Calculated properties

| compound | symmetry | theory | reciprocal of the direction-averaged inverse hole effective mass [m₀] | G_Hill [GPa] | E_Hill [GPa] | max. atomic spin moment ms [μ_B] | mixing energy relative to CsCrTe2 and KCrTe2 in the R-3m structure [meV/atom] | ν (Hill average) |
|---|---|---|---|---|---|---|---|---|
| Cs2KCr3Te6 | C2/m | DFT (r2SCAN) | 0.405 | 20.69 | 51.69 | 3.403 | 10.46 | 0.249 |